DFT results

Q: What does HSE06 give for the (100) surface of MnPt7Ge2 (I4/mmm) (3.9 Å film) (remark: doubtful)?
A: The density of states within about 0.2 eV of the Fermi level is 0.237 states/eV per atom.

Q: What does r²SCAN give for trigonal ZrTi₃C₂S₂ (P3m1)?
A: The density of states within about 0.2 eV of the Fermi level is 0.253 states/eV per atom, the shear modulus (Hill average) is 134.5 GPa, the Young's modulus (Hill average) is 323.6 GPa, the elastic constant C11 is 336.7 GPa, the elastic constant C12 is 90.65 GPa and the elastic constant C13 is 104.5 GPa.